Calculated properties

1. Au2La3O (space group C2/c): r2SCAN states at the Fermi level 0.71 per eV per atom
2. Ho3In5 (space group Cmcm): r2SCAN states at the Fermi level 0.45 per eV per atom